Formula  Symmetry  Case  Theory  Remark  Orbital contribution to the transverse MR ratio (3-axis avg., B·λ = 100 T·nm) [%]  Orbital contribution to the transverse MR ratio (3-axis avg., B·λ = 1000 T·nm) [%]  Orbital Δρ/ρ (B ∥ I, three-axis average, Bℓ = 100 T nm) [%]  Orbital Δρ/ρ (B ∥ I, three-axis average, Bℓ = 1000 T nm) [%]
LuPdGe  Imm2, No. 44  r2SCAN structure, axes a < c < b  LAK + Boltzmann transport with a constant mean free path  not checked against measurements  3.9  100  1.4  23